DFT results

HfReSi [P$\bar{6}$2m, no. 189]
functional: DFT (r2SCAN)
perceptual lightness L*: 77
CIELAB a*: -1
CIELAB yellow-blue coordinate b*: -1
metric chroma C*$_{ab}$: 2

ErNi4P2 [#136]
functional: DFT (r2SCAN)
perceptual lightness L*: 75
CIELAB a*: 2
CIELAB yellow-blue coordinate b*: 8
metric chroma C*$_{ab}$: 8

V$_{2}$Co$_{9}$Ga [P4/mmm, no. 123]
functional: DFT (r2SCAN)
perceptual lightness L*: 85
CIELAB a*: 1
CIELAB yellow-blue coordinate b*: 3
metric chroma C*$_{ab}$: 4

Ac$_{2}$Pd$_{2}$Au [Cmmm, no. 65]
functional: DFT (r2SCAN)
perceptual lightness L*: 74
CIELAB a*: 0.00
CIELAB yellow-blue coordinate b*: 7
metric chroma C*$_{ab}$: 7

VSeS [R$\bar{3}$m, no. 166]
functional: r2SCAN+rVV10
perceptual lightness L*: 72
CIELAB a*: 0.00
CIELAB yellow-blue coordinate b*: 11
metric chroma C*$_{ab}$: 11

Fe$_{3}$RhPd$_{2}$ [Cmmm, no. 65]
functional: DFT (r2SCAN)
perceptual lightness L*: 82
CIELAB a*: 0.00
CIELAB yellow-blue coordinate b*: 1
metric chroma C*$_{ab}$: 1

Zr$_{2}$As [P$\bar{6}$2m, no. 189]
functional: DFT (r2SCAN)
perceptual lightness L*: 82
CIELAB a*: -3
CIELAB yellow-blue coordinate b*: 18
metric chroma C*$_{ab}$: 18

PdPtZn$_{4}$ [C2/m, no. 12]
functional: DFT (r2SCAN)
perceptual lightness L*: 82
CIELAB a*: 1
CIELAB yellow-blue coordinate b*: 13
metric chroma C*$_{ab}$: 13

YFeAl$_{5}$ [P4/mmm, no. 123]
functional: DFT (r2SCAN)
perceptual lightness L*: 78
CIELAB a*: -1
CIELAB yellow-blue coordinate b*: 2
metric chroma C*$_{ab}$: 2

Zr$_{2}$VAg [P4/mmm, no. 123]
functional: DFT (r2SCAN)
perceptual lightness L*: 77
CIELAB a*: 3
CIELAB yellow-blue coordinate b*: 1
metric chroma C*$_{ab}$: 3

MnRh4Ga3 [R-3m]
functional: DFT (r2SCAN)
perceptual lightness L*: 75
CIELAB a*: -1
CIELAB yellow-blue coordinate b*: 1
metric chroma C*$_{ab}$: 1

CaZrAs$_{2}$ [R3m, no. 160]
functional: DFT (r2SCAN)
perceptual lightness L*: 62
CIELAB a*: 10
CIELAB yellow-blue coordinate b*: 0.00
metric chroma C*$_{ab}$: 10

PrPt [Cmcm, no. 63]
functional: DFT (r2SCAN)
perceptual lightness L*: 74
CIELAB a*: -1
CIELAB yellow-blue coordinate b*: -4
metric chroma C*$_{ab}$: 4

Rh$_{3}$Sn$_{2}$ [P$\bar{3}$m1, no. 164]
functional: DFT (r2SCAN)
perceptual lightness L*: 77
CIELAB a*: -1
CIELAB yellow-blue coordinate b*: 4
metric chroma C*$_{ab}$: 4

ScRuPtIn [F-43m]
functional: DFT (r2SCAN)
perceptual lightness L*: 72
CIELAB a*: 3
CIELAB yellow-blue coordinate b*: -1
metric chroma C*$_{ab}$: 3

Sr$_{4}$Pt$_{3}$Ga [Pmm2, no. 25]
functional: DFT (r2SCAN)
perceptual lightness L*: 73
CIELAB a*: -3
CIELAB yellow-blue coordinate b*: 1
metric chroma C*$_{ab}$: 3

Cs2Cu2AuBr6 [C2/m]
functional: r2SCAN+rVV10
perceptual lightness L*: 42
CIELAB a*: 1
CIELAB yellow-blue coordinate b*: 1
metric chroma C*$_{ab}$: 2

Sc2Ag3Ga2 [Cmmm]
functional: DFT (r2SCAN)
perceptual lightness L*: 80
CIELAB a*: -3
CIELAB yellow-blue coordinate b*: 2
metric chroma C*$_{ab}$: 4

Ca$_{2}$Mg$_{5}$Zn$_{4}$ [Immm, no. 71]
functional: DFT (r2SCAN)
perceptual lightness L*: 90
CIELAB a*: 0.00
CIELAB yellow-blue coordinate b*: 2
metric chroma C*$_{ab}$: 2

VCoPt$_{2}$ [P4/mmm, no. 123]
functional: DFT (r2SCAN)
perceptual lightness L*: 85
CIELAB a*: 0.00
CIELAB yellow-blue coordinate b*: 1
metric chroma C*$_{ab}$: 1

CaPdAu2 [R-3m]
functional: DFT (r2SCAN)
perceptual lightness L*: 80
CIELAB a*: 1
CIELAB yellow-blue coordinate b*: 2
metric chroma C*$_{ab}$: 3

L21 Ni$_{2}$ZrGa
functional: DFT (r2SCAN)
perceptual lightness L*: 73
CIELAB a*: 6
CIELAB yellow-blue coordinate b*: 1
metric chroma C*$_{ab}$: 6

ScTaAl$_{2}$ [P4/mmm, no. 123]
functional: DFT (r2SCAN)
perceptual lightness L*: 77
CIELAB a*: 0.00
CIELAB yellow-blue coordinate b*: 1
metric chroma C*$_{ab}$: 1

Ba$_{2}$Ag$_{3}$Sn [Fmmm, no. 69]
functional: DFT (r2SCAN)
perceptual lightness L*: 82
CIELAB a*: -3
CIELAB yellow-blue coordinate b*: 15
metric chroma C*$_{ab}$: 15

CaIrZnIn [Cmc2$_{1}$, no. 36]
functional: DFT (r2SCAN)
perceptual lightness L*: 81
CIELAB a*: -1
CIELAB yellow-blue coordinate b*: 6
metric chroma C*$_{ab}$: 6

PrAsS [Pnma, no. 62]
functional: DFT (r2SCAN)
perceptual lightness L*: 70
CIELAB a*: -2
CIELAB yellow-blue coordinate b*: 2
metric chroma C*$_{ab}$: 3

CuZr4Se8 [F-43m]
functional: DFT (r2SCAN)
perceptual lightness L*: 67
CIELAB a*: 1
CIELAB yellow-blue coordinate b*: 10
metric chroma C*$_{ab}$: 10

WGa$_{4}$ [Im$\bar{3}$m, no. 229]
functional: DFT (r2SCAN)
perceptual lightness L*: 73
CIELAB a*: -3
CIELAB yellow-blue coordinate b*: -5
metric chroma C*$_{ab}$: 6

LaIrAs [P6$_{3}$/mmc, no. 194]
functional: DFT (r2SCAN)
perceptual lightness L*: 70
CIELAB a*: 3
CIELAB yellow-blue coordinate b*: -3
metric chroma C*$_{ab}$: 4

Pd$_{3}$Ga$_{2}$ [I4/mmm, no. 139]
functional: DFT (r2SCAN)
perceptual lightness L*: 77
CIELAB a*: 9
CIELAB yellow-blue coordinate b*: 14
metric chroma C*$_{ab}$: 17

V$_{8}$Mn [I4/mmm, no. 139]
functional: DFT (r2SCAN)
perceptual lightness L*: 80
CIELAB a*: -1
CIELAB yellow-blue coordinate b*: 3
metric chroma C*$_{ab}$: 3

ordered Sr$_{0.5}$Ca$_{0.5}$RhIn$_{2}$ [Amm2, no. 38]
functional: DFT (r2SCAN)
perceptual lightness L*: 75
CIELAB a*: 3
CIELAB yellow-blue coordinate b*: 3
metric chroma C*$_{ab}$: 4